- IrPt$_3$ [P4/mmm]: N12-SX average v$_F$ 5.699 10⁵ m/s
- W$_2$IrRu [Cmmm]: DFT-PBEsol (remark: doubtful) average v$_F$ 5.600 10⁵ m/s
- ordered Ba$_{0.5}$Ca$_{0.5}$Au [P4/mmm]: HSE12s+SOC (remark: doubtful) average v$_F$ 5.474 10⁵ m/s
- ScRhAu2 [P4/mmm]: DFT (LDA) (remark: doubtful) average v$_F$ 4.039 10⁵ m/s
- BaAgC$_2$ [P4/mmm]: PBEsol+D3(BJ) (remark: doubtful) average v$_F$ 2.430 10⁵ m/s
- La$_2$RuPd [P4/mmm]: mBEEF (remark: doubtful) average v$_F$ 4.477 10⁵ m/s
- PdInAgCu [P4mm], on the lattice of PdAuAgCu: optB88-vdW (remark: doubtful) average v$_F$ 7.815 10⁵ m/s
- IrPt2Pd [P4/mmm], on the lattice of CoPt2Pd: DFT (LDA) average v$_F$ 3.261 10⁵ m/s
- LiCu$_3$ [Pm-3m]: DFT-PBEsol (remark: doubtful) average v$_F$ 7.537 10⁵ m/s
- AuLi$_3$ [Pm-3m]: SCAN (remark: doubtful) average v$_F$ 8.136 10⁵ m/s
- Ir$_2$InPb [P4/mmm], at the lattice parameters of Ir$_2$InGa: MS-PBEl (remark: doubtful) average v$_F$ 8.351 10⁵ m/s
- MgSn [Pm-3m]: r2SCAN+SOC (remark: doubtful) average v$_F$ 13.38 10⁵ m/s
- NbAu [Pmma]: DFT (LDA) (remark: doubtful) average v$_F$ 4.199 10⁵ m/s
- Zr$_2$ReRh [P4/mmm], at the lattice parameters of Zr$_2$FeRh: DFT (LDA) (remark: doubtful) average v$_F$ 4.520 10⁵ m/s
- L12 Pt$_3$Ag [Pm-3m]: DFT-r2SCAN average v$_F$ 4.386 10⁵ m/s
- AuInPd$_2$ [P4mm]: DFT-HSE06 (remark: doubtful) average v$_F$ 9.346 10⁵ m/s
- NbS [P63/mmc], started as wurtzite: DFT-PBEsol average v$_F$ 3.693 10⁵ m/s, direction-averaged ω$_p$ 5.743 eV, ab-plane unscreened plasma frequency 4.802 eV, Drude plasma energy ħω_p along the c axis 7.269 eV, orientationally averaged ρλ figure of merit 7.800 10⁻¹⁶ Ω m², basal-plane ρλ 10.12 10⁻¹⁶ Ω m²
- CaPtLi$_2$ [P4/mmm]: rev-vdW-DF2 (remark: doubtful) average v$_F$ 4.981 10⁵ m/s
- ordered YIn$_{0.5}$Al$_{0.5}$ [Amm2]: DFT (LDA) (remark: doubtful) average v$_F$ 2.689 10⁵ m/s
- YZrInGa [P4mm], at the lattice parameters of ScZrInGa: DFT-PBEsol (remark: doubtful) average v$_F$ 3.070 10⁵ m/s
- PdNi2Sn [P4/mmm]: DFT-r2SCAN average v$_F$ 1.659 10⁵ m/s, direction-averaged ω$_p$ 1.751 eV, ab-plane unscreened plasma frequency 1.695 eV, Drude plasma energy ħω_p along the c axis 1.859 eV, orientationally averaged ρλ figure of merit 34.35 10⁻¹⁶ Ω m², basal-plane ρλ 39.66 10⁻¹⁶ Ω m²
- ZrAgZn [P-6m2]: TPSS average v$_F$ 3.966 10⁵ m/s
- L12 FePd$_3$ [Pm-3m]: DFT-r2SCAN (remark: doubtful) average v$_F$ 3.746 10⁵ m/s
- La2YGa [P4/mmm]: DFT-PBEsol average v$_F$ 3.082 10⁵ m/s, G$_H$ 30.77 GPa, polycrystalline Young's modulus (Hill) 75.49 GPa, C11 79.41 GPa, C12 18.89 GPa, C13 33.99 GPa
- BaRuTe [P-6m2]: DFT-r2SCAN (remark: doubtful) average v$_F$ 3.013 10⁵ m/s
- Ta2AgAl [I4/mmm]: DFT (LDA) (remark: doubtful) average v$_F$ 4.293 10⁵ m/s
- BaSrCuZn [R3m]: DFT-PBEsol (remark: doubtful) average v$_F$ 3.912 10⁵ m/s
- L1₂-ordered Pd$_3$Ag, -0.75% (001) biaxial strain: LAK (remark: doubtful) average v$_F$ 3.107 10⁵ m/s
- ZrS [P4/nmm], +1.6% (110) biaxial strain: DFT-PBEsol (remark: doubtful) average v$_F$ 4.850 10⁵ m/s
- Ba$_3$Y [P4/mmm]: DFT-HSE06 (remark: doubtful) average v$_F$ 2.270 10⁵ m/s
- Ba$_2$IrCu [R3m], -1.5% (0001) biaxial strain: DFT-HSE06 (remark: doubtful) average v$_F$ 3.195 10⁵ m/s
- TaNb2Al [P4/mmm]: WC (remark: doubtful) average v$_F$ 3.237 10⁵ m/s